HSE06 predicts that Cs4P2Zn (R-3m) has a theoretical band gap of 1.49 eV.
evGW0@PBEsol gives As2Be3H3SbSr3 (R3) a theoretical band gap of 2.37 eV.